compound  symmetry  theory  shear modulus [GPa]  E [GPa]  Poisson ratio (ν)  ρ [g/cm3]  bulk modulus [GPa]  AU
Fe5Rh3  Im-3m  r2SCAN  105  269  0.29  9.35  209  0.22